Calculations on RuCo3Si4 (space group R3) (+4.5% biaxial strain in the (10-10) plane) with GGA-PBEsol (remark: doubtful) yield a strain energy of 52.55 meV/atom. Calculations on Ag3Sb (space group P-6m2, No. 187) (+2% equibiaxial strain in (0001), other strain components zero) with PET-MAD-S 1.6 (machine-learned potential) yield a strain energy of 8.058 meV/atom and an average in-plane stress (tensile positive) of 3.068 GPa.